Calculated properties

| Compound | Symmetry | Theory | Formation enthalpy [eV per atom] |
|---|---|---|---|
| Al$_3$Ga$_4$Sb$_3$As$_4$ | Imm2 | r²SCAN | -0.4 |